| Compound | Symmetry | Case | experimental value | Functional | Remark | Result |
|---|---|---|---|---|---|---|
| Mg3MoN4 (magnesium molybdenum nitride) | Pmn21, No. 31 | - | - | r2SCAN+rVV10 | - | bulk elastic modulus 130 GPa |
| Ba3Ti2O7 | I4/mmm | - | - | r2SCANh | - | volume per atom 14.2 A^3/atom |
| Sc3SiSe2 | C2/c, No. 15 | - | - | r2SCAN | - | r2SCAN resistivity of a square wire of width 8 nm at 300 K, including any spin-orbit correction 45.7 μΩ-cm; r2SCAN Drude scattering time τ of electrons at 300 K, including any SOC correction 17.1 fs; phonon-limited resistivity at 77 K from the Ziman formula (r2SCAN, including any spin-orbit correction) 2.25 μΩ-cm; unscreened free-carrier plasma energy (r2SCAN meta-GGA, any SOC correction included) 3.76 eV; (1/ρ)(dρ/dT) of the phonon-limited resistivity at 300 K in r2SCAN with any SOC correction 0.386 % per K; resistivity along the most resistive direction divided by that along the least resistive (r²SCAN, any spin-orbit correction included) 1.25 |
| KNbCl6 (potassium niobium chloride) | F-43m, No. 216 | - | - | HSE06 | - | computed Eg (direct) 3.16 eV |
| Y2Pd2Al intermetallic | Immm, No. 71 | - | - | r2SCAN | - | 300 K resistivity of 8-nm-wide square nanowires calculated with the r²SCAN functional 23.6 μΩ-cm |
| MgBON | Pca21, No. 29 | - | - | HSE06 | - | magnetization M 0.00 μB/atom |
| AuCu3-type ScIn3 | - | - | - | r2SCAN | - | electrical resistivity due to phonon scattering at 300 K in the direction of highest conductivity (r²SCAN plus any spin-orbit coupling correction) 15.14 μΩ-cm |
| Ni2V4O9 (nickel vanadium oxide) | Cc, No. 9 | - | - | HSE06 | - | volume per atom 9.8 A^3/atom |
| Nb2MoB2 | P4/mbm | - | - | r2SCAN | - | shear modulus of elasticity 197 GPa; elastic modulus (E) 477 GPa |
| Rh2TiSi | I4/mmm | - | - | r2SCAN | - | bulk elastic modulus 237 GPa |
| Sc3CuAl3Si2 (scandium copper aluminum silicide) | P-62m, No. 189 | - | - | r2SCAN | - | r2SCAN resistivity of a square wire of width 8 nm at 300 K, including any spin-orbit correction 39.0 μΩ-cm; r2SCAN Drude scattering time τ of electrons at 300 K, including any SOC correction 12.7 fs; phonon-limited resistivity at 77 K from the Ziman formula (r2SCAN, including any spin-orbit correction) 2.83 μΩ-cm; unscreened free-carrier plasma energy (r2SCAN meta-GGA, any SOC correction included) 3.61 eV; temperature coefficient of the phonon-limited resistivity at 300 K 0.400 % per K; resistivity along the most resistive direction divided by that along the least resistive (r²SCAN, any spin-orbit correction included) 2.06 |
| Ca3In2Si3O12 | Ia-3d | - | refractive index 1.775 (at 589 nm) | r2SCANh, of the electrons alone, at long wavelengths | - | optical birefringence 0.000; optical refractive index 1.769 |
| K2AuSb | Cmcm | - | - | HSE06 | - | computed Eg (direct) 1.59 eV |
| YZr2Ru3 intermetallic | P4/mmm, No. 123 | - | - | r2SCAN | - | λ × mean-squared phonon energy from r2SCAN (SOC correction included, if any) 42 meV²; ω_log (r2SCAN, with any SOC correction) 17.3 meV |
| V3Te (vanadium telluride) | Pm-3n, No. 223 | - | - | r2SCAN | - | ratio of the second-largest to the largest principal plasma energy 1; integrated solar absorptance A_sol of an optically flat surface 37 %; luminous transmittance in daylight (200 nm film) 0.00 %; −ε1/ε2 at 555 nm 0.17; reflectance R at λ = 555 nm 64 %; polarised reflectance contrast ΔR at 555 nm 0 points |
| Sc2CoCuSn2 intermetallic | Pmc21, No. 26 | (112) face, ISPIN = 1 | - | PBEsol | - | surface formation energy 1.31 J m⁻² |
| In2GaAs3 | I-4m2 | - | - | Boltzmann equation in r2SCAN+rVV10 | - | off-diagonal share of the lattice thermal conductivity at 300 K from r2SCAN Boltzmann transport 0.54 %; maximum-to-minimum directional phonon thermal conductivity ratio at 300 K from vdW-corrected r²SCAN 1.34; lowest directional κL at 300 K (r2SCAN+vdW) 13.85 W m⁻¹ K⁻¹; mean phonon Γ/ω (r2SCAN+vdW, 300 K) 0.9 %; direction-averaged lattice contribution to the thermal conductivity at 300 K from Boltzmann transport theory at the r2SCAN level 17.00 W m⁻¹ K⁻¹ |
| CuHgMn2O6 (copper mercury manganese oxide) | P-1, No. 2 | - | - | r2SCAN+U | - | lowest optical phonon frequency ω_opt(Γ) 52 cm-1 |
| Li2Ti2O5 (lithium titanium oxide) | Ccc2, No. 37 | - | - | HSE06 | - | magnetization M 0.00 μB/atom |
| Y3Sb5O12 | I-43m | - | - | HSE06 | - | computed Eg (direct) 4.31 eV; bandgap calculated with spin–orbit coupling (SOC) 4.28 eV; density 5.66 g/cc; energy above the lowest-energy combination of other phases -38 meV/atom |
| CoPd2Te2 (cobalt palladium telluride) | Ibam, No. 72 | - | - | r2SCAN+rVV10 | - | magnetization M 0.00 μB/atom |
| SrLaGaO4 (strontium lanthanum gallium oxide) | Cmcm, No. 63 | - | - | HSE06 | - | E_form -2.80 eV/atom |
| Ca3MgSi2O8 | Pmc21, No. 26 | - | Ca3MgSi2O8 (merwinite, P21/c): formation enthalpy -4567.7 kJ/mol, or -3.3815 eV/atom (298 K) | r2SCAN+U | - | E_form -3.30 eV/atom |
| Al2GeTe | I-42d, No. 122 | - | - | r2SCAN+rVV10 | - | density 3.98 g/cc; energy above the lowest-energy combination of other phases -1 meV/atom; cohesive energy Ec 3.76 eV/atom |
| InGeTe3 | P-31m | bands: hse06, direction: fastest, kelvin: 300, field: 100, length: 50, height: 0.6 | - | ensemble Monte Carlo (on r2SCAN's valleys corrected by HSE06, with an input set by hand) | with an input chosen by hand | peak electron drift velocity 0.495 10⁷ cm/s; applied field needed to bring electrons to 90% of their highest drift velocity 32 kV/cm; electric field at peak electron drift velocity 47 kV/cm; percentage fall in electron velocity from its maximum on doubling the field 21 %; electron drift velocity vd at E = 100 kV/cm 0.37 10⁷ cm/s; average energy per electron in an electric field of 100 kV/cm 0.533 eV |
| MgBeSe2 (magnesium beryllium selenide) | I-42d, No. 122 | - | - | AMSET without the carriers' screening of phonons (r2SCAN's bands fitted to HSE06's, with spin-orbit coupling) | - | electron mobility at 900 K (AMSET) 22 cm2/V·s; maximum n-type power factor at 900 K (AMSET) 10.2 μW/(cm K²); AMSET-predicted Seebeck coefficient α at 900 K for 10¹⁹ cm⁻³ electron doping -325 μV/K; peak dimensionless figure of merit for electron carriers at 900 K with an assumed phonon thermal conductivity κph 0.40; μe (AMSET, 900 K, second-best axis) 23 cm2/V·s; polar optical phonon scattering rate of electrons in the pure crystal at 900 K 194.1 per ps |
| CaBeTe2 (calcium beryllium telluride) | I-42d, No. 122 | - | - | r2SCAN | - | density 4.37 g/cc; energy above the lowest-energy combination of other phases 196 meV/atom; cohesive energy Ec 3.60 eV/atom |
| Nb3Mo3AlSn intermetallic | R3, No. 146 | (12-32) face | - | r2SCAN+rVV10 | - | surface formation energy 2.76 J m⁻² |
| wurtzite InP | P63mc, No. 186 | - | - | r2SCAN with independent particles and HSE06's gap, where absorption reaches 1 per μm | - | E(α = 1 μm⁻¹) 1.75 eV |
| Li4(OH)3Cl | P21/m, No. 11 | - | - | the Bethe-Salpeter equation for an X-ray absorption spectrum (on r2SCAN's bands) | - | Bethe–Salpeter O 1s photoabsorption cross section at the lowest-energy peak 1.41 Mb |
| Zr5GeSb3 | P63/mcm, No. 193 | - | - | G₀W₀@r2SCAN | - | G0W0 quasiparticle lifetime of electrons 2 eV above the Fermi level 7.6 fs; G0W0 electron inelastic mean free path at 2 eV 2.1 nm; G0W0 electron inelastic mean free path at 5 eV 0.4 nm; G0W0 hole lifetime at 2 eV 8.4 fs; G0W0 hole inelastic mean free path at 2 eV 1.8 nm |
| Li3P | P63/mmc | - | - | r2SCAN's bands fitted to HSE06's (with spin-orbit coupling) | - | Eg of the adopted band structure in HSE06 with spin-orbit interaction 1.10 eV |